DFT results

Q: What does MACE-MPA-0 (machine-learned potential) give for Ti3VO8 [Cm] ((001) plane strained biaxially by +0.5%)?
A: The cell volume per atom is 11.8 Å³ per atom.